OsLiRbO4 [I-4, No. 82] by DFT-r2SCAN => average volume per atom 19.1 Å³/atom
Zr2GeAs3 [P-4m2, No. 115] by DFT-r2SCAN => density of states at the Fermi energy 0.30 per eV per atom
Ag3PSe4 [Pmn21] by DFT-HSE06 => computed E_gap 1.41 eV
TaNbMo4 [Cmmm] by DFT-r2SCAN => bare plasma frequency ωpl 6.79 eV, rms electron group velocity at EF 8.46 ×10⁵ m/s, product of resistivity and mean free path 9.43 ×10⁻¹⁶ Ω m², lowest plasma frequency ωp 6.33 eV, highest plasma frequency ωp in any direction 7.06 eV, resistivity × MFP along the best axis 8.64 ×10⁻¹⁶ Ω m²